Simulation summary

Compound & Symmetry & Case & Functional & Remark & Volume [Å³ per atom] \\
\hline
SnPbSeTe & P21/m & -2.4% biaxial strain in the (100) plane & DFT-LDA & - & 27.8 \\
AgCuTi2 & P4mm, #99 & +0.75% equibiaxial strain in (001) & EAM (force field) & doubtful: it relaxed to a cell whose proportions differ from the given one's by over 8% & 16.5 \\
SnSi3C2Ge2 & Amm2 & at 1.5 GPa & SCAN & - & 16.2 \\
Pt8Ge3Si & P-6m2 & - & r2SCAN meta-GGA & - & 15.6 \\
Hf2ZrS2Se4 & Cm & at 2 GPa & r2SCAN+D3(BJ) & - & 23.1 \\
CsInZr2O6 & P4/mmm & - & SevenNet-l3i5 (machine-learned potential) & - & 14.9 \\
Al2O6SrTi & P4/mmm, #123 & - & CHGNet 0.3.0 (machine-learned potential) & - & 10.1 \\
Cs2F12Zn3Zr & R-3m, #166 & - & DFT-LDA & - & 15.6 \\
MoSe9W2 & Cmmm, #65 & - & DFT (PBE) & - & 32.8 \\
MoSe3TaTe & P3m1, #156 & - & PBE+D3(BJ) & - & 21.6 \\
AlB3N4 & Imm2 & at 3 GPa & MACE-MPA-0+D3(BJ) (machine-learned potential) & - & 9.0 \\
As2In4PSb & Cm, #8 & - & DFT (PBEsol) & - & 29.0 \\